DFT results

Formula, System, Theory, Result
"third transition state in the aqueous cleavage of the Si-Si bond of Si(OH)2-Si on an edge of a ten-atom cage cut from silicon and capped with H, as on a (100) face (a cluster model of silicon) by F⁻ with NH4⁺", "3 further explicit waters, etchant at 1 mol/L, its parts already together, associative path; at this point: H transfer", ωB97M-V/SMD//B3LYP-D4, IAO-derived charge of the silicon center 1.59 e; IAO atomic charge on the departing Si atom -0.20 e
"third intermediate in the aqueous cleavage of the Si-Ge bond of SiH-Ge at a corner of a ten-atom cage cut from silicon and capped with H, as on a (111) face, with Si elsewhere (a cluster model of SiGe) by F⁻", "3 further explicit waters, etchant at 1 mol/L, associative path; at this point: with the bond broken and a new group on the center", ωB97M-V/SMD//B3LYP-D4, IAO-derived charge of the silicon center 0.74 e; IAO atomic charge on the departing Ge atom -0.40 e